According to PBEsol, Al diffusion along the Σ5 (310)[001] symmetric tilt grain boundary in fcc Cu (remark: the same calculation in r2SCAN missed its lab check; may depend on the cell's width) has an energy barrier for Al interstitial or interstitialcy migration along [13̄0] of 0.85 eV.